Computed values

Ti2TaMoAl8 (Pmm2, #25), Al-site Zn (site 3 of 8), 1 in 16; HSE06 (remark: doubtful: it includes the strain energy of another functional's geometry); substitution energy 0.40 eV
tetradymite-type Bi2Se2Te, Se-site Ge, 1 in 14; PET-OMAD-S+D3(BJ) (machine-learned potential); substitution energy 1.28 eV
CdHg3SeTe3 (Amm2), Cu substituting for Hg (next to 1 Se and 3 Te), 1 in 12; MACE-MPA-0 (machine-learned potential); substitution energy 0.11 eV
In7Te10 (R32, #155), In-site Fe (site 1 of 3), 1 in 14; r2SCAN; substitution energy 1.82 eV
Mg6RhAg (C2/m, #12), Mg-site Zn (13-fold site), 1 in 24; PET-OMat-S (machine-learned potential); substitution energy 0.16 eV
Ca5Sn3H (Fmmm, #69), Ca-site Sr (4-fold site), 1 in 20; r2SCAN; substitution energy 0.22 eV
CoNiAs (F-43m, #216), Co-site Pd, 1 in 8; SevenNet-0 (machine-learned potential); substitution energy -0.12 eV
CeSb (Fm-3m), Bi substituting for Sb, 1 in 16; r2SCAN (remark: doubtful: it includes the strain energy of another functional's geometry); substitution energy 0.44 eV
Nb2C (P-3m1), Au substituting for Nb, 1 in 18; SCAN+rVV10 (remark: doubtful: it includes the strain energy of another functional's geometry); substitution energy 2.24 eV
ZrTi2NbN4 (P4mm, #99), Ti-site Hf (site 1 of 2), 1 in 8; PET-OMAD-S (machine-learned potential); substitution energy -0.05 eV
beta-Ti3Au (Pm-3n, #223), Au-site vanadium, 1 in 8; PBEsol; substitution energy 2.17 eV
Ca5GaGe2 (I4/mcm), Si substituting for Ge, 1 in 8; MACE-MPA-0 (machine-learned potential); substitution energy 0.29 eV
Hf4Co7Ge6 (Im-3m, #229), Co-site Nb (6-fold site), 1 in 14; r2SCAN; substitution energy 0.34 eV
TiHf2NbO8 (Pmm2, #25), Hf-site Zr (site 2 of 2), 1 in 4; PBEsol (remark: doubtful); substitution energy 0.15 eV
MgP2 (Pna21, #33), P-site Se (site 2 of 2), 1 in 16; r2SCAN+D3(BJ)-ATM; substitution energy 0.69 eV
rutile-type iridium oxide, Ir-site Zn, 1 in 8; PBEsol; substitution energy -0.86 eV
ordered chalcopyrite zinc tin phosphide, Sn-site Cu, 1 in 8; PBEsol (remark: doubtful); substitution energy 1.65 eV
Hf4AuGeN2 (P-6m2, #187), Au-site As, 1 in 4; LDA (remark: doubtful: it includes the strain energy of another functional's geometry); substitution energy -0.29 eV
Au3Cu (Pm-3m), Ge substituting for Au, 1 in 24; PET-OMat-S (machine-learned potential); substitution energy 0.33 eV
PtAg2Cu3 (Pmmm, #47), Ag-site Zn, 1 in 12; WC (remark: doubtful: it includes the strain energy of another functional's geometry); substitution energy -1.04 eV
Hf3NbC4 (Cmmm, #65), C-site Si (next to 4 Hf and 2 Nb), 1 in 16; SevenNet-l3i5 (machine-learned potential); substitution energy 2.34 eV
TiRu3RhAl3 (P4mm, #99), Ti-site Hf, 1 in 4; MACE-MPA-0 (machine-learned potential); substitution energy 0.28 eV
Ag3In (C2/m, #12), In-site Ga, 1 in 8; MS-B86bl (remark: doubtful: it includes the strain energy of another functional's geometry); substitution energy 0.19 eV
Ti6O (C2/m, #12), O-site P, 1 in 4; r2SCAN; substitution energy 4.98 eV
Hf2Ti3C4 (C2/m, #12), C-site Si (next to 1 Hf and 5 Ti), 1 in 12; PBEsol; substitution energy 2.72 eV
antimony selenide (Sb2Se3) (P21/m, #11), Se-site Br (site 3 of 3), 1 in 24; WC (remark: doubtful: it includes the strain energy of another functional's geometry); substitution energy 0.15 eV
Na2MnTiS4 (P2/m, #10), Mn-site Fe, 1 in 4; PBEsol; substitution energy 0.76 eV
Ca6Pd5 (C2/m, #12), Pd-site Au (site 1 of 3), 1 in 15; LDA (remark: doubtful: it includes the strain energy of another functional's geometry); substitution energy -0.29 eV
hexagonal gallium(III) sulfide, S-site Br (site 3 of 3), 1 in 18; PBEsol; substitution energy 0.93 eV
Pd2Ag7 (P-31m, #162), Ag-site Mg (next to 10 Ag and 2 Pd), 1 in 21; SG4; substitution energy -0.75 eV
Mg2LaPt2 (P2/m, #10), Mg-site Sn, 1 in 12; r2SCAN+SOC (remark: doubtful: it includes the strain energy of another functional's geometry); substitution energy -0.05 eV
CaPdIn (P31m), Au substituting for Pd (next to 3 Ca and 6 In), 1 in 9; OFR2 (remark: doubtful: it includes the strain energy of another functional's geometry); substitution energy 0.19 eV